crystal	system	functional	remark	result
OH-terminated amorphous SiO2 (4.1 OH nm⁻²)	reaction Ru(tmm)(CO)3 → Ru(tmm)(CO)2* + CO (Ru(tmm)(CO)3 = tricarbonyl(trimethylenemethane)ruthenium) at a full inhibitor layer of phenylphosphonic acid (bound by PhPO3H2 + OH* → PC6H6O3* + H2O; 3.4 per nm²), cell footprint 1.45 nm², gas pressure set to 10 Pa	transition-state theory on ωB97M-V//r2SCAN+rVV10	not checked against measurements; from a constrained structure, not a true saddle; one patch of a glass that a learned potential made; the final products' energy is unknown; the slab has a lower form; with estimated vibrations	log10 of the net rate per site in s⁻¹, ignoring competing reactions (150 °C) -63.1; log10 of the net rate per site in s⁻¹, ignoring competing reactions (250 °C) -51.4; log10 of the net rate per site in s⁻¹, ignoring competing reactions (350 °C) -43.4
bare cubic TaN(100), distorted	reaction SiMe3(NMe2) → C5H14NSi* + H* (by C-H scission, on the surface's metal atoms; SiMe3(NMe2) = (dimethylamino)trimethylsilane), cell footprint 1.54 nm², gas pressure set to 10 Pa	transition-state theory on r2SCAN+rVV10	this method missed its lab check on sticking probabilities; a structure isn't fully relaxed; the ideal slab's distortion is peculiar to this cell	log10 of the net rate per site in s⁻¹, ignoring competing reactions (150 °C) 4.3; log10 of the net rate per site in s⁻¹, ignoring competing reactions (250 °C) 3.9; log10 of the net rate per site in s⁻¹, ignoring competing reactions (350 °C) 2.9; log10 of the net rate per site in s⁻¹, ignoring competing reactions (450 °C) 2.1
amorphous MoO3 with 4.1 OH per nm² (a model of molybdenum's native oxide)	reaction [C2H3O2]* + Ru(tmm)(CO)3 → [C2H3O2]Ru(tmm)(CO)2* + CO (Ru(tmm)(CO)3 = tricarbonyl(trimethylenemethane)ruthenium) at a full inhibitor layer of acetic acid (bound by AcOH + OH* → C2H3O2* + H2O; 4.1 per nm²), 1.46 nm² cell, gas at 10 Pa	transition-state theory on optB88-vdW//r2SCAN+rVV10	not checked against measurements; a structure isn't fully relaxed; from a constrained structure, not a true saddle; one patch of a glass that a learned potential made; the reference layer relaxed to a lower form; with estimated vibrations	log10 of the net rate per site in s⁻¹, ignoring competing reactions (150 °C) -13.3; log10 of the net rate per site in s⁻¹, ignoring competing reactions (250 °C) -10.7; log10 of the net rate per site in s⁻¹, ignoring competing reactions (350 °C) -8.9
bare tungsten(110)	reaction Si(OH)(OtBu)3 → Si(OH)(OtBu)2* + OtBu* (Si(OH)(OtBu)3 = tris(tert-butoxy)(hydroxy)silane) at a full inhibitor layer of (dimethylamino)trimethylsilane (bound by SiMe3(NMe2) → SiC5H14N* + ½ H2; 2.0 per nm²), less one molecule per cell,, cell footprint 1.48 nm², gas pressure set to 10 Pa	transition-state theory on optB88-vdW//r2SCAN+rVV10	not checked against measurements; an unconfirmed saddle; the product can fall back, so it assumes a further step that takes 1 s; with estimated vibrations	log10 of the net rate per site in s⁻¹, ignoring competing reactions (150 °C) -16.6; log10 of the net rate per site in s⁻¹, ignoring competing reactions (250 °C) -13.9; log10 of the net rate per site in s⁻¹, ignoring competing reactions (350 °C) -14.2